Relaxed structures from a DFT study of the reaction TaBr5* → TaBr4* + Br* on Al-terminated Al3Ta(110) precovered with 7.2 Br per nm²

They can include metastable forms and reference structures, such as a clean host or a free molecule. Learned potentials proposed many of the starting structures, and made any amorphous part.

A slab (Al66Br10Ta18), relaxed in rev-vdW-DF2 with the first 48 atoms held:
94
Lattice="10.8783 0 0 -2.7196 12.8247 0 0 0 30" pbc="T T F"
Al 1.36 2.138 6
Al 4.079 2.138 6
Al 6.799 2.138 6
Al 9.518 2.138 6
Al -1.36 6.412 6
Al 1.36 6.412 6
Al 4.079 6.412 6
Al 6.799 6.412 6
Al -1.36 10.687 6
Al 1.36 10.687 6
Al 4.079 10.687 6
Al 6.799 10.687 6
Al 0 0 7.36
Ta 2.72 0 7.36
Al 5.439 0 7.36
Ta 8.159 0 7.36
Ta 0 4.275 7.36
Al 2.72 4.275 7.36
Ta 5.439 4.275 7.36
Al 8.159 4.275 7.36
Al 0 8.55 7.36
Ta 2.72 8.55 7.36
Al 5.439 8.55 7.36
Ta 8.159 8.55 7.36
Al 1.36 2.138 8.72
Al 4.079 2.138 8.72
Al 6.799 2.138 8.72
Al 9.518 2.138 8.72
Al -1.36 6.412 8.72
Al 1.36 6.412 8.72
Al 4.079 6.412 8.72
Al 6.799 6.412 8.72
Al -1.36 10.687 8.72
Al 1.36 10.687 8.72
Al 4.079 10.687 8.72
Al 6.799 10.687 8.72
Ta 0 0 10.079
Al 2.72 0 10.079
Ta 5.439 0 10.079
Al 8.159 0 10.079
Al 0 4.275 10.079
Ta 2.72 4.275 10.079
Al 5.439 4.275 10.079
Ta 8.159 4.275 10.079
Ta 0 8.55 10.079
Al 2.72 8.55 10.079
Ta 5.439 8.55 10.079
Al 8.159 8.55 10.079
Al 1.35 2.14 11.43
Al 4.077 2.15 11.438
Al 6.823 2.16 11.425
Al 1.368 6.377 11.407
Al 4.075 6.413 11.393
Al 6.792 6.441 11.411
Al -1.355 10.699 11.403
Al 6.778 10.7 11.402
Al 9.53 2.16 11.464
Al -1.361 6.423 11.454
Al 1.362 10.655 11.581
Al 4.067 10.664 11.57
Ta 5.457 4.302 12.706
Ta 2.715 8.443 12.722
Ta 8.121 8.607 12.717
Ta 2.732 0.025 12.76
Ta 8.158 0.038 12.762
Al -0.001 0.009 12.934
Al 5.446 0.021 12.891
Al 2.748 4.24 12.91
Ta 0.011 4.255 12.903
Al -0.031 8.589 12.941
Al 5.417 8.583 12.923
Al 8.169 4.328 13.052
Al 1.372 6.483 14.026
Al 6.78 2.206 14.12
Al 4.072 6.394 14.086
Al 6.756 6.455 14.132
Al -1.364 10.711 14.082
Al 6.795 10.707 14.076
Al 1.411 2.039 14.162
Al 4.102 2.21 14.183
Al 9.4 6.607 14.216
Al 9.479 2.084 14.27
Br 2.746 9.833 15.049
Al 1.038 11.882 15.023
Al 4.45 11.905 15.033
Br 0.689 4.867 15.696
Br 0.13 1.397 16.211
Br 5.303 6.682 16.233
Br 7.747 2.83 16.284
Br 3.532 2.793 16.424
Br 9.04 7.003 16.517
Br -0.552 10.719 16.518
Br 6.06 10.727 16.52
Br 2.778 12.677 16.738
